When CH3CH(CH3)NC(CH3)(O)NC(CH3)CH3(a) → CH3CH(CH3)NC(CH3)O(a) + CH3C(CH3)N(a) on the cobalt (0001) surface is calculated with optB88-vdW//rev-vdW-DF2 (remark: not checked against measurements), the reaction energy (each species adsorbed separately) is -1.82 eV.
We ran ωB97M-V//ωB97X-D3(BJ) on gaseous CoCl2(NMe3) (name: dichloro(trimethylamine)cobalt) and found that its ground-state spin multiplicity is 4.
When CH3NH2/TaSi2(10-12) (Si-terminated) is calculated with detailed balance with unit sticking on rev-vdW-DF2 (remark: this method missed its lab check on binding energies), the log10 of the desorption rate constant in s⁻¹ (200 °C) is 6.8, the log10 of the desorption rate constant in s⁻¹ (300 °C) is 8.5 and the log10 of the desorption rate constant in s⁻¹ (400 °C) is 9.7.
We ran DLPNO-CCSD(T)/CBS//B3LYP-D4 plus ωB97M-V/SMD solvation on Si-O bond breaking by H2O in the water-solvated Si(OH)3-OSiH3 cluster model of SiO2 (associative reaction in pure water with 3 more waters included explicitly) (remark: this method missed its lab check; in ωB97M-V/SMD it lies below a neighboring minimum, so is no barrier from that side) and found that its Gibbs energy of the first transition state relative to the separated reactants (Si-O forms, 25 °C) is 60.3 kJ/mol, its Gibbs energy of the second transition state relative to the separated reactants (2 H transfers, 25 °C) is 94.5 kJ/mol and its Gibbs energy of the third transition state relative to the separated reactants (H transfer, 25 °C) is 87.4 kJ/mol.
We ran PBE0-D3(BJ)//ωB97X-D3(BJ) on the gas-phase dissociation Ga(OH) → Ga + OH (remark: not checked against measurements) and found that its bond dissociation energy at 0 K is 4.54 eV.
When (Hf, C)-codoped rock-salt AlN with 4.17% of the cations replaced by Hf and 4.17% of the anions by C (stress-free, Al46Hf2C2N46 SQS supercell, one configuration) is calculated with r2SCAN+rVV10 (remark: this method missed its lab check), the energy relative to the wurtzite phase is 301.9 meV per formula unit.
When As_Ga substitutional defect at a 90° Shockley partial with Ga core in cubic gallium monoarsenide (GaAs) (No. 216) (Burgers vector 1/6⟨112⟩, line along ⟨110⟩, glide plane (111), core structure: glide set, with the double-period reconstruction, one defect per 16.0 Å of line) is calculated with HSE06 on r2SCAN geometries (remark: not checked against measurements), the most stable charge state (at the core, Fermi level at mid-gap) is 2 e, the most stable charge state (in the bulk, Fermi level at mid-gap) is 1 e, the transition level above the bulk valence band (+2/+1, in the bulk) is 0.50 eV and the transition level above the bulk valence band (+1/0, in the bulk) is 0.86 eV.
We ran RPBE on Cu2Sb (P4/nmm) (remark: not checked against measurements) and found that its squared Drude plasma energy (along a) is 41.9 eV² and its squared Drude plasma energy (along c) is 32.5 eV².
We ran DFT (r2SCAN) on an O atom (of a hydroxyl; neighbours Ga at 1.96 Å (which has 5 O), In at 2.09 Å (6 O); H at 1.008 Å; 1.01 Å from the defect) at interstitial H (charge +1; as a hydroxyl; nearest metals Ga at 2.5 Å, Ga at 2.7 Å, In at 2.7 Å, In at 2.7 Å and Ga at 2.8 Å) in amorphous In-Ga-O with In:Ga = 1:1 (remark: such values missed their lab check; a learned potential made the glass; the sign means little, as η is near 1) and found that its quadrupole coupling C_Q of ¹⁷O is -4.60 MHz and its field-gradient asymmetry η is 0.97.
We ran DFT (r2SCAN) on an O atom (neighbours Ga at 1.83 Å (which has 4 O), Zn at 1.88 Å (4 O), Zn at 1.92 Å (3 O); 2.6 Å from the defect) at interstitial H (charge 0; as H on metal; nearest metals Zn at 1.7 Å, Zn at 1.8 Å, Ga at 3.1 Å, Zn at 3.4 Å and Ga at 3.6 Å) in low-density a-InGaZnO4 (ρ = 5.53 g/cm³) (remark: a learned potential made the glass; the structure isn't a minimum in HSE06; this form is never the stable one in HSE06) and found that its net s spin on the atom (in its PAW sphere) is 0.003 electrons and its net p spin on the atom (in its PAW sphere) is 0.078 electrons.
When a C atom (bonded to 3 H and C) of intact adsorbed BuOH on clean (110) surface of tungsten (areal coverage of 0.88 per square nanometer) is calculated with r2SCAN+rVV10, the shortest bond length C-H is 1.09 Å, the longest bond length C-H is 1.10 Å, the bond length C-C is 1.52 Å and the height above the adsorbate-free surface's top heavy atom is 3.9 Å.
We ran r2SCAN + T-matrix and Boltzmann transport on a chlorine substitutional on oxygen (ClO) in bromellite (beryllium monoxide) (q = +1, defect density 1×10²⁰ cm⁻³, without phonon-carrier scattering, orientational average) (remark: this method missed its lab check on dopants that give free carriers; the defect's scattering is probably a little low) and found that its lattice thermal conductivity at 300 K (with only the defect's force-constant change) is 239 W/(m K).
We ran optB88-vdW//r2SCAN+rVV10 on the reaction Ru(chd)(CO)3 → Ru(chd)(CO)2* + CO (Ru(chd)(CO)3 = tricarbonyl(1,3-cyclohexadiene)ruthenium) at a full inhibitor layer of butylphosphonic acid (bound by BuPO3H2 + OH* → PC4H10O3* + H2O; 3.4 per nm²) on amorphous SiO2 with 4.1 OH per 100 Å² of surface (simulation cell cross-section 1.45 nm²) (remark: not checked against measurements; from a constrained structure, not a true saddle; one patch of a glass that a learned potential made; the slab has a lower form) and found that its transition-state energy (relative to the separated reactants) is 3.17 eV, its activation barrier (from the adsorbed state) is 4.16 eV and its shift of the transition-state energy by the inhibitor (inhibited less uninhibited surface, each at its best site) is 2.58 eV.
When an ordered monolayer of the amine C12H27N (R-NH2 → RNH2*, R = dodecyl) on bare monoclinic HfO2(001) is calculated with optB88-vdW on rev-vdW-DF2 geometries (remark: this kind of calculation missed its lab check; at one density or more, includes a rearrangement of the surface), the packing density with the lowest energy per molecule (out of 2.53 and 3.79) is 2.53 molecules/nm².
When Ge-doped tetragonal Hf0.5Zr0.5O2 (P42/nmc) with 6.25% of the cation sites substituted (epitaxial constraint: polar phase (001), biaxial strain -2%, orientation of lowest energy for this phase, 1 SQS, Hf15Zr15Ge2O64) is calculated with r2SCAN+rVV10 (remark: not checked against measurements), the mean optical permittivity is 4.89.
We ran RPBE on r2SCAN geometries on a manganese substitutional on cobalt (MnCo) in cubic cobalt disilicide (CoSi2) (No. 225) (chemical potentials bounded by the elemental phases or spontaneous vacancy formation, competing compounds not considered) (remark: not checked against measurements) and found that its solution energy (Co-rich, Mn from bulk Mn) is 1.27 eV and its solution energy (Si-rich, Mn from bulk Mn) is 0.04 eV.
When Ti(OEt)4 adsorbed on bare Cu(111) (coverage 0.67 per nm², intact) is calculated with r2SCAN+rVV10 (remark: this method missed its lab check; counts from the monomer, though the vapour can be largely dimers), the adsorption energy (negative if bound) is -1.62 eV.
We ran RPBE on the asymmetric 48.2° grain boundary (5 -7 1)/(-1 -1 1) (Σ15) in L12 Ni3Si (remark: not checked against measurements) and found that its grain boundary energy is 1.09 J/m².
We ran B2GP-PLYP-D3(BJ)//ωB97X-D3(BJ) on the gas-phase dissociative ionization e⁻ + Ru(acac)2(CO)2 → Ru(acac)2(CO) + CO⁺ + 2 e⁻ (acac: acetylacetonato) (remark: not checked against measurements) and found that its thermochemical threshold energy at 0 K is 15.81 eV.
When the reaction HCN* → CN* + H* on Si-terminated IrSi(011) (axes b < a < c) is calculated with rev-vdW-DF2 (remark: not checked against measurements), the reaction energy (each species adsorbed separately) is 0.09 eV.
When polar orthorhombic (Pca21) Hf0.5Zr0.5O2 with La on 6.25% of the cation sites and compensating vacancies on 1.56% of the O sites (epitaxial constraint: polar phase (001), biaxial strain +1%, orientation of lowest energy for this phase, 1 SQS, Hf15Zr15La2O63) is calculated with r2SCAN+rVV10 (remark: not checked against measurements), the energy relative to the polar Pca21 film is -5.5 meV per formula unit.
We ran r2SCAN+rVV10 with PBEsol's Born charges and ε∞ on rutile TiO2 ((110) film strained 50% of the way to the lattice of MoO2, space group Imma, the ideal rutile cell's axes a ≤ b, single domain at 0 K and fixed strain) (remark: this method missed its lab check; undoped rutile TiO2 comes out much too soft) and found that its permittivity between fields of ±1 MV/cm (normal to the film) is 97.0, its polarization induced by 1 MV/cm (normal to the film) is 8.50 μC/cm² and its energy density stored at 1 MV/cm (normal to the film) is 4.12 J/cm³.
When hexagonal WC (P-6m2) is calculated with r2SCAN + Boltzmann transport with electron-phonon scattering (remark: this method missed its lab check on Hall coefficients for a constant mean free path), the ordinary weak-field Hall coefficient at 295 K (negative if electron-like) (field along a) is 13.5 ×10⁻¹⁰ m³/C, the ordinary weak-field Hall coefficient at 295 K (negative if electron-like) (field along c) is 21.1 ×10⁻¹⁰ m³/C, the ordinary weak-field Hall coefficient at 295 K (negative if electron-like) (averaged over directions) is 16.0 ×10⁻¹⁰ m³/C and the phonon-limited Hall mobility at 295 K (from the means over directions) is 130 cm²/(V s).
We ran DFT (r2SCAN) on an unsupported 0.21-nm-thick nanosheet with (0001) faces, made of hexagonal elemental ruthenium (Ru) (No. 194) (1 monolayer) (remark: magnetic here, unlike the bulk, perhaps spuriously) and found that its density of states at the Fermi level is 1.09 states/(eV atom).
When the vacancy–oxygen complex (VSi–ON) in sinoite (disilicon dinitride oxide) (q = -2, S = 1/2, approximately C1 symmetry) is calculated with hybrid DFT (HSE06), the net spin on all the N atoms is 0.96 electrons, the net spin on all the O atoms is 0.01 electrons and the net spin on all the Si atoms is 0.03 electrons.
We ran r2SCAN+rVV10 on the (10-10)-oriented 180° domain wall in GaN with the wurtzite structure ((10-10) inversion domain boundary, IDB* structure, εxx = εyy = -4% with z ∥ c) (remark: this method missed its lab check) and found that its expansion across the wall is 4 pm.
When the reaction Cl* + H* → HCl(g) (recombinative desorption) at the two atoms of one dimer (Si-Cl and Si-H) on hydrogen-covered Si(001)-(2×1) surface, apart from the reaction site, with one germanium atom in the nearest equivalent top-layer site that has no bond to the reaction site (periodic surface cell, 2.36 nm²) is calculated with HSE06-D3(BJ)//r2SCAN+rVV10 with a CCSD(T) cluster correction (remark: not checked against measurements), the reaction energy (to the separated products) is 2.99 eV.
When Ru(CO)4/RuSi(110) (CsCl-type, Ru/Si-terminated) is calculated with r2SCAN+rVV10//rev-vdW-DF2 (remark: the same calculation in rev-vdW-DF2 missed its lab check on binding energies), the harmonic free energy of adsorption at 10 Pa (200 °C) is -2.28 eV, the harmonic free energy of adsorption at 10 Pa (300 °C) is -2.00 eV and the harmonic free energy of adsorption at 10 Pa (400 °C) is -1.72 eV.
When an O atom (bonded to 1 In and 3 Zn; 3.08 Å from the defect) at interstitial H (charge +1; as a hydroxyl; nearest metals Zn at 2.3 Å, Ga at 2.5 Å, Zn at 2.5 Å, In at 2.6 Å and Zn at 2.9 Å) in amorphous indium gallium zinc oxide with an atomic ratio of In:Ga:Zn = 1:1:4 is calculated with DFT (r2SCAN) (remark: not checked against measurements; a learned potential made the glass; includes a lasting rearrangement of the glass; without the cell's charged background, about 0.2 eV higher per unit of positive charge; with the core hole its sign may differ), the initial-state O 1s binding-energy shift (relative to its element's mean in the defect-free film) is 0.15 eV and the initial-state O 1s binding-energy shift (relative to the same atom without the defect) is 0.10 eV.
We ran HSE06 on r2SCAN geometries on Ge (Fd-3m) doped with 1.56 at.% substitutional P (6.8×10²⁰ cm⁻³) (periodic dopants in charge state q = 0, undoped lattice parameters from r2SCAN, w/o SOC, CB edge taken as Ec(L)) (remark: not checked against measurements; the sampled k-points may miss some valleys) and found that its Fermi level above the conduction band edge is 0.375 eV.
When tricarbonyl(trimethylenemethane)ruthenium adsorbed on a full inhibitor layer of trimethoxy(propyl)silane (bound by Si(nPr)(OMe)3 + H* → SiC5H13O2* + CH4O; 1.8 per nm²) on TiN(111), with a full layer of O in the places of the next N, and H on one O in three (1.62 nm² cell) is calculated with optB88-vdW//r2SCAN+rVV10 (remark: not checked against measurements), the molecular adsorption energy (negative if bound) is -0.78 eV.
When the reaction Si-CH3 + H2 → Si-H + CH4 of one molecule with one Si-CH3 bond in p-OSG (SiCOH) with 2 CH3 per 3 Si (cell composition Si27C18O45H54) (TS structure, single representative site, starting from Si-C length 1.84 Å, attacked Si coordination 3 O + 1 C, leaving C coordination 3 H + 1 Si, angles at C of 111, 111 and 112 deg to the bond) is calculated with r2SCAN+rVV10 (remark: the glass is a bond-switching model; other bonds change too), the imaginary wavenumber with the rest of the glass held still is 1264 cm-1, the distance from the attacked Si to the leaving C is 2.19 Å, the distance from the attacked Si to the molecule's attacking H is 1.69 Å, the distance from the molecule's attacking H to the transferred H is 1.13 Å and the distance from the leaving C to the transferred H is 1.36 Å.